Calculated properties

one-shot HSE06 on r2SCAN+rVV10 orbitals and geometries run on polar o-phase (Pca21) ZrO₂ (001) film with 4 layers of metal ions and vacuum on both sides, polar c axis, bare surfaces, positive and negative faces defined by the polarization before relaxation (remark: not checked against measurements; the film left that phase as it relaxed, and what it became depends on the search; the k-mesh can miss a band edge) finished: ionization energy (IE) of the surface toward which the polarization points = 8.13 eV, ionization potential (IP) of the negative polar face = 8.13 eV, Eea (positively polarised face) = 2.94 eV, depth of the conduction band minimum below the vacuum level of the negative polar face = 2.94 eV, theoretical E_gap (counting any surface states) = 5.2 eV
r2SCAN+rVV10 run on free-standing (110) slab of tetragonal (P42/nmc) Hf₀.₅Zr₀.₅O₂ with 12 cation layers, 3.6 x 3.6 x 5.2 Å reference cell for hkl, interleaved Hf and Zr planes, uncovered surfaces (remark: not checked against measurements; it may have no barrier to the lower form; only metastable; the k-mesh can miss a band edge) finished: E_vac − E_VBM at the surface with the higher E_vac = 7.52 eV, depth of the valence band maximum below the lower of the two surface vacuum levels = 7.32 eV, higher-vacuum-level-side electron affinity = 3.55 eV, electron affinity of the surface with the lower vacuum level = 3.35 eV, theoretical E_gap (counting any surface states) = 4.0 eV
HSE06 on r2SCAN+rVV10 geometries run on polar o-phase (Pca21) HfO₂ (001) film with 6 layers of metal ions and vacuum on both sides, polar along c, 1×2 lateral cell, O²⁻ excess on the positive face and equal deficit on the negative face, each 1 per 52 Å² (remark: not checked against measurements; the k-mesh can miss a band edge) finished: ionization energy (IE) of the surface toward which the polarization points = 8.34 eV, ionization potential (IP) of the negative polar face = 8.83 eV, Eea (positively polarised face) = 3.06 eV, depth of the conduction band minimum below the vacuum level of the negative polar face = 3.55 eV, theoretical E_gap (counting any surface states) = 5.3 eV